Compound, Case, Functional, Remark, Thermochemical threshold at 0 K [eV]
dissociative electron attachment to gas-phase In(SiH3) giving SiH3⁻ and In, -, r2SCAN-D4//ωB97X-D3(BJ), not checked against measurements, 0.65
OH⁻ + FeO(OH) fragmentation channel in DEA to gaseous FeO(OH)2, -, CCSD(T)//ωB97X-D3(BJ), not checked against measurements; some of this molecule's thresholds have a large triples correction; a ground state's spin is unsure, 1.17
reaction SiHCl2I(g) + e⁻ → SiHCl2⁻(g) + I(g), -, CCSD(T)//ωB97X-D3(BJ), not checked against measurements, 0.77
gas-phase dissociative ionization e⁻ + SbH2(SMe) → SbH2⁺ + SMe + 2 e⁻, -, CCSD(T)//ωB97X-D3(BJ), not checked against measurements, 10.93
gas-phase dissociative electron attachment e⁻ + GaMe(NiPr2) → Ga(NiPr2) + CH3⁻, -, ωB97M-V//ωB97X-D3(BJ), not checked against measurements, 0.95
OH⁻ + CoCl2 fragmentation channel in DEA to gaseous CoCl2(OH), -, CCSD(T)//ωB97X-D3(BJ), not checked against measurements, 0.25
gas-phase dissociative electron attachment e⁻ + Cu(nacnac)(NH3) → Cu(NH3)⁻ + nacnac, "nacnac: N,N'-dimethyl-2,4-pentanediiminato", PBE0-D3(BJ)//ωB97X-D3(BJ), not checked against measurements, 3.27
dissociative attachment process e + FeF2(CO)4 → F⁻ + FeF(CO)4 in the gas phase, -, B2GP-PLYP-D3(BJ)//ωB97X-D3(BJ), not checked against measurements; the double hybrid and the other functionals disagree; a ground state's spin is unsure, -0.88
gas-phase ion-pair formation e⁻ + Pt(MeCp) → Pt⁻ + MeCp⁺ + e⁻, -, r2SCAN-D4//ωB97X-D3(BJ), not checked against measurements; a ground state's spin is unsure, 8.67
dissociative electron attachment to gas-phase P(CF3)3 producing P(CF3)2⁻ and CF3, -, r2SCAN-D4//ωB97X-D3(BJ), not checked against measurements, 0.06
gas-phase dissociative electron attachment e⁻ + Ru(iPrCp) → Ru + iPrCp⁻, -, PBE0-D3(BJ)//ωB97X-D3(BJ), not checked against measurements; an atom's spin-orbit lowering may be too small, 1.42
gas-phase dissociative electron attachment e⁻ + V(iPr)Cl3 → V(iPr)Cl2 + Cl⁻, -, B2GP-PLYP-D3(BJ)//ωB97X-D3(BJ), not checked against measurements; spin-contaminated, -0.20
the gas-phase ion-pair formation e⁻ + SnCl2(NH2) → SnCl(NH2)⁺ + Cl⁻ + e⁻, -, B2GP-PLYP-D3(BJ)//ωB97X-D3(BJ), not checked against measurements, 7.34
reaction NiBr2(g) + e⁻ → NiBr⁻(g) + Br(g), -, B2GP-PLYP-D3(BJ)//ωB97X-D3(BJ), not checked against measurements; a ground state's spin is unsure; an electronic state is unsure, 2.01
dissociative electron attachment to gas-phase CoF(CO)2 producing CoF(CO)⁻ and CO, -, r2SCAN-D4//ωB97X-D3(BJ), not checked against measurements, -0.58
gas-phase dissociative ionization e⁻ + AlF3(NCMe) → AlF3 + MeCN⁺ + 2 e⁻, NCMe: acetonitrile, ωB97M-V//ωB97X-D3(BJ), not checked against measurements, 13.20
the gas-phase dissociative ionization e⁻ + InMe2(NEtMe) → InMe2 + NEtMe⁺ (rearranged) + 2 e⁻, -, r2SCAN-D4//ωB97X-D3(BJ), not checked against measurements, 7.77
the gas-phase dissociative electron attachment e⁻ + ZrCp(OH) → Zr(OH) + Cp⁻, -, PBE0-D3(BJ)//ωB97X-D3(BJ), not checked against measurements, 3.01
the gas-phase dissociative ionization e⁻ + Rh(NO) → Rh + NO⁺ + 2 e⁻, -, PBE0-D3(BJ)//ωB97X-D3(BJ), not checked against measurements; a ground state's spin is unsure; an atom's spin-orbit lowering may be too small, 12.00
gas-phase reaction e + CI3 → CI2 + I⁺ + 2e, -, PBE0-D3(BJ)//ωB97X-D3(BJ), not checked against measurements, 12.45
the gas-phase dissociative ionization e⁻ + SiH2Ph → SiHPh + H⁺ + 2 e⁻, -, PBE0-D3(BJ)//ωB97X-D3(BJ), not checked against measurements, 16.51
gas-phase dissociative ionization e⁻ + SiF2(NHMe) → SiF(NHMe) + F⁺ + 2 e⁻, -, B2GP-PLYP-D3(BJ)//ωB97X-D3(BJ), not checked against measurements, 21.86
electron-induced dipolar dissociation of gaseous HfCl4(PH3) into Cl⁻ and HfCl3(PH3)⁺, -, r2SCAN-D4//ωB97X-D3(BJ), not checked against measurements, 7.63
gas-phase dissociative ionization e⁻ + Cu(nacnac)(PH3) → Cu(PH3) + nacnac⁺ (rearranged) + 2 e⁻, "nacnac: N,N'-dimethyl-2,4-pentanediiminato", B2GP-PLYP-D3(BJ)//ωB97X-D3(BJ), not checked against measurements, 8.83
gas-phase dissociative ionization e⁻ + ZnCpCl → ZnCp + Cl⁺ + 2 e⁻, -, r2SCAN-D4//ωB97X-D3(BJ), not checked against measurements, 17.36
the gas-phase dissociative ionization e⁻ + CH2FBr → CH2F + Br⁺ + 2 e⁻, -, r2SCAN-D4//ωB97X-D3(BJ), -, 14.66
OH⁻ + BF2 fragmentation channel in DEA to gaseous BF2(OH), -, r2SCAN-D4//ωB97X-D3(BJ), not checked against measurements, 4.57
OH⁻ + Nb(OH)2 fragmentation channel in DEA to gaseous Nb(OH)3, -, CCSD(T)//ωB97X-D3(BJ), not checked against measurements; a ground state's spin is unsure, 2.81
the gas-phase dissociative ionization e⁻ + TiClI → TiI⁺ + Cl + 2 e⁻, -, r2SCAN-D4//ωB97X-D3(BJ), not checked against measurements, 11.87
gas-phase dissociative electron attachment e⁻ + Ru(CO)3(thf) → Ru(CO)2(thf)⁻ + CO, thf: tetrahydrofuran, B2GP-PLYP-D3(BJ)//ωB97X-D3(BJ), not checked against measurements, 0.89
dissociative attachment process e + CHF2O → O⁻ + CHF2 in the gas phase, parent molecule: difluoromethoxy radical, PBE0-D3(BJ)//ωB97X-D3(BJ), not checked against measurements, 2.89
the gas-phase ion-pair formation e⁻ + CF3CN → CF2CN⁺ + F⁻ + e⁻, parent molecule: trifluoroacetonitrile, r2SCAN-D4//ωB97X-D3(BJ), not checked against measurements, 11.08